{"formula": "Pb2Mg4SSe5", "sg": "P3m1", "xc": "PET-OMat-S (machine-learned potential)", "ΔHf [eV/atom]": -0.96}
{"formula": "CdSnBe2Te4", "sg": "C2", "xc": "HSE06 hybrid DFT", "remark": "doubtful: it includes the strain energy of another functional's geometry", "ΔHf [eV/atom]": -0.31}
{"formula": "PbZn3Te4", "sg": "R3m", "xc": "r2SCAN meta-GGA", "ΔHf [eV/atom]": -0.46}
{"formula": "NbMoInC", "sg": "P-3m1", "xc": "RPA@r2SCAN", "ΔHf [eV/atom]": -0.28}
{"formula": "KTlCdZrS4", "sg": "I222", "xc": "GGA-PBEsol", "ΔHf [eV/atom]": -1.00}
{"formula": "Y2ScAlO6", "sg": "C2/m", "xc": "HSE06 hybrid DFT", "ΔHf [eV/atom]": -3.54}
{"formula": "Sc3Hf2NbIr6", "sg": "Cmmm, no. 65", "xc": "HSE06 hybrid DFT", "ΔHf [eV/atom]": -1.01}
{"formula": "Nb3MnO6", "sg": "P6_322, no. 182", "xc": "GGA-PBEsol", "ΔHf [eV/atom]": -2.35}
{"formula": "ZrNiSi", "sg": "P6_3mc, no. 186", "xc": "GGA-PBEsol", "ΔHf [eV/atom]": -0.93}
{"formula": "NbSnTeS2Se", "sg": "Cm", "xc": "r2SCAN meta-GGA", "remark": "doubtful: it includes the strain energy of another functional's geometry", "ΔHf [eV/atom]": -0.61}
{"formula": "Mo6Ru7", "sg": "R-3m", "xc": "optB88-vdW", "remark": "doubtful: it includes the strain energy of another functional's geometry", "ΔHf [eV/atom]": 0.15}
{"formula": "Mn5Co6Al", "sg": "Cmmm, no. 65", "xc": "SevenNet-l3i5 (machine-learned potential)", "ΔHf [eV/atom]": -0.10}
{"formula": "Pb7SnS6Se2", "sg": "C2/m, no. 12", "xc": "PET-OMAD-S (machine-learned potential)", "ΔHf [eV/atom]": -0.53}
{"formula": "Si2SO3", "sg": "C2, no. 5", "case": "C2 chemical order, 38% hetero-pairs", "xc": "SCAN", "remark": "doubtful: it includes the strain energy of another functional's geometry", "ΔHf [eV/atom]": -2.47}
{"formula": "SnGe2STe2", "sg": "P-3m1, no. 164", "xc": "mBEEF", "remark": "doubtful: it includes the strain energy of another functional's geometry", "ΔHf [eV/atom]": -0.05}
{"formula": "La2Zn5Sn3", "sg": "P-4m2, no. 115", "xc": "r2SCAN meta-GGA", "ΔHf [eV/atom]": -0.34}
{"formula": "CdHg3Pb2Si2P8", "sg": "C2, no. 5", "xc": "r2SCAN meta-GGA", "ΔHf [eV/atom]": 0.02}
{"formula": "Hf2FeN", "sg": "P6_3/mmc, no. 194", "xc": "HSE06 hybrid DFT", "remark": "doubtful", "ΔHf [eV/atom]": -0.77}
{"formula": "As2SSe2", "sg": "C2/m, no. 12", "xc": "PET-OMAD-S+D3(BJ) (machine-learned potential)", "ΔHf [eV/atom]": -0.16}
{"formula": "FeCoIn", "sg": "I4mm, no. 107", "xc": "GGA-PBEsol", "ΔHf [eV/atom]": 0.12}
{"formula": "Nb3Cr5", "sg": "Im-3m", "xc": "r2SCAN meta-GGA", "ΔHf [eV/atom]": 0.27}
{"formula": "GaAl4As4Sb", "sg": "Imm2", "xc": "MACE-MPA-0 (machine-learned potential)", "ΔHf [eV/atom]": -0.40}
{"formula": "SrCu2Se2", "sg": "C2/c, no. 15", "xc": "PET-OMat-S (machine-learned potential)", "ΔHf [eV/atom]": -0.81}
{"formula": "Ta2Ir5RuAl4", "sg": "I4/mmm, no. 139", "xc": "r2SCAN meta-GGA", "ΔHf [eV/atom]": -0.91}
{"formula": "SrCu3InO4", "sg": "Ama2, no. 40", "xc": "SevenNet-l3i5 (machine-learned potential)", "ΔHf [eV/atom]": -1.04}
{"formula": "Ga2Se2Te", "sg": "R3m, no. 160", "xc": "DFT-LDA", "ΔHf [eV/atom]": -0.36}
{"formula": "NbCrN", "sg": "P4/nmm, no. 129", "xc": "GGA-PBEsol", "ΔHf [eV/atom]": -0.90}
{"formula": "Cs3InBr6", "sg": "Fm-3m, no. 225", "xc": "MACE-MPA-0+D3(BJ) (machine-learned potential)", "ΔHf [eV/atom]": -1.69}
{"formula": "Fe5Sn", "sg": "Cmmm, no. 65", "xc": "r2SCAN meta-GGA", "ΔHf [eV/atom]": 0.09}
{"formula": "VFe2Al", "sg": "P4/mmm, no. 123", "xc": "r2SCAN meta-GGA", "ΔHf [eV/atom]": -0.20}
{"formula": "SrAg3", "sg": "Pmmn, no. 59", "xc": "MACE-MPA-0 (machine-learned potential)", "ΔHf [eV/atom]": -0.21}
{"formula": "Pd3Sn7", "sg": "Im-3m, no. 229", "xc": "rev-vdW-DF2", "remark": "doubtful: it includes the strain energy of another functional's geometry", "ΔHf [eV/atom]": -0.27}